Computed values

With PET-OMat-S (machine-learned potential), we obtain for trigonal Ta₅MoMn₂Ga₄C₄ (P3m1) (intermediate pair configuration) a pair binding energy (negative = bound) of 0.081 eV.
With PBEsol, we obtain for monoclinic Hg₂Zn₆SeS₇ (Cm) (near configuration) a pair binding energy (negative = bound) of 0.072 eV.
Calculations on TaPd11Sn4 (Amm2) (close pair) with PET-OMat-S (machine-learned potential) yield a pair binding energy (negative = bound) of 0.070 eV.
Calculations on triclinic TaMo₃Se₇Cl (P1) (intermediate pair configuration) with optB88-vdW (remark: doubtful: it includes the strain energy of another functional's geometry) yield a pair binding energy (negative = bound) of 0.371 eV.
Calculations on Zn15CdS10Te6 (P3m1) (far pair) with r²SCAN+SOC (remark: doubtful: it includes the strain energy of another functional's geometry) yield a pair binding energy (negative = bound) of -0.047 eV.
Calculations on monoclinic Sr-Y-Ag-Zn compound Sr₉YAg₄Zn₂ (Cm) (widely separated impurity pair) with optPBE-vdW (remark: doubtful: it includes the strain energy of another functional's geometry) yield a pair binding energy (negative = bound) of -0.042 eV.
Calculations on triclinic NbGa₅Se₉ (niobium gallium selenide) (P1) (near configuration) with MACE-MPA-0+D3(BJ) (machine-learned potential) yield a pair binding energy (negative = bound) of -0.105 eV.
With r²SCAN+rVV10, we obtain for monoclinic Ag-Cu-Al-In compound Ag₉Cu₉Al₁₆In₂ (Cm) (near configuration) (remark: doubtful: it includes the strain energy of another functional's geometry) a pair binding energy (negative = bound) of -0.191 eV.
Calculations on W4SiSe7 (C2/m) (middle pair) with HSE06 (remark: doubtful: it includes the strain energy of another functional's geometry) yield a pair binding energy (negative = bound) of -0.285 eV.
With r2SCAN, we obtain for triclinic Ba₂Pd₄SbS₇ (P1) (widely separated impurity pair) (remark: doubtful: the reference from which the result counts may be unsound) a pair binding energy (negative = bound) of -1.121 eV.
With HSE06, we obtain for monoclinic Nb₂Mo₁₆C₉ (niobium molybdenum carbide) (C2) (intermediate pair configuration) (remark: doubtful: it includes the strain energy of another functional's geometry) a pair binding energy (negative = bound) of -0.026 eV.
With HSE06, we obtain for Sr2Cu7AgAs4 (C2/m) (close pair) (remark: doubtful: it includes the strain energy of another functional's geometry) a pair binding energy (negative = bound) of 0.052 eV.
Calculations on triclinic K₃Na₃Pt₃SbTe₅ (P1) (widely separated impurity pair) with HISS (remark: doubtful: it includes the strain energy of another functional's geometry) yield a pair binding energy (negative = bound) of -0.015 eV.
Calculations on hexagonal Hf-Ni-Pd-Ga compound Hf₆NiPd₅Ga₆ (P6̄) (near configuration) with TM (remark: doubtful: it includes the strain energy of another functional's geometry) yield a pair binding energy (negative = bound) of -0.087 eV.
Calculations on triclinic NaSc₇C₆ (sodium scandium carbide) (P1) (near configuration) with MACE-MPA-0 (machine-learned potential) yield a pair binding energy (negative = bound) of 0.278 eV.
With r2SCAN, we obtain for rhombohedral Mo₆S₇Br (R3̄) (widely separated impurity pair) a pair binding energy (negative = bound) of -0.101 eV.